{"compound": "initially clean, unterminated 4H-SiC(11-20) after adsorbing 3.7 nm⁻² of Cl", "system": "removal of one surface atom as SiCl(g), 1.07 nm² cell", "method": "r2SCAN+rVV10", "remark": "not checked against measurements; an upper bound", "lowest-energy removal cost among the sites examined, any ligands taken off the surface [eV]": 5.61}
{"compound": "bare GaAs(110) following hydrogen adsorption, 13.3 × 10¹⁴ cm⁻² H added", "system": "removal of one surface atom as GaH3(g), 1.35 nm² cell", "method": "RPBE//r2SCAN+rVV10", "remark": "not checked against measurements; a rebuilt layer, which a real surface needn't reach; an upper bound", "lowest-energy removal cost among the sites examined, any ligands taken off the surface [eV]": 1.51}